Calculated properties

## EuSi(PO₄)₂ (C2/m, monoclinic)
r²SCAN results
average electron effective mass: 0.53 mₑ

## CaRuO₄ (P-1, triclinic)
r²SCAN results
average electron effective mass: 18.00 mₑ

## LiBr·H2O (Pmma)
r2SCAN+rVV10 results
average electron effective mass: 0.40 mₑ

## Mn₂Fe₃Cr(PO₄)₆ (P1, triclinic)
r2SCAN+U results
average electron effective mass: 10.00 mₑ

## Ga₂TiO₅ (P2₁, monoclinic)
r²SCAN results
average electron effective mass: 2.80 mₑ

## Eu₅Ru₂O₁₂ (C2/m, monoclinic)
r²SCAN results
average electron effective mass: 32.00 mₑ

## Ca₄Mn₂Al₂O₁₁ (Fmmm, orthorhombic)
r2SCAN+U results
average electron effective mass: 0.59 mₑ

## BaPdCm₂O₅ (P4/mbm, tetragonal)
r²SCAN results
average electron effective mass: 6.30 mₑ

## Cs₃PdBr₅ (P4/mbm, tetragonal)
r2SCAN+rVV10 results
average electron effective mass: 9.60 mₑ

## Bi(HSeO₃)(SeO₃) (Cc, monoclinic)
r2SCAN+rVV10 results
average electron effective mass: 1.60 mₑ

## SrInIO₆ (P-31c, trigonal)
r²SCAN results
average electron effective mass: 0.50 mₑ

## YAgS2 (R-3m)
r2SCAN+rVV10 results
average electron effective mass: 0.59 mₑ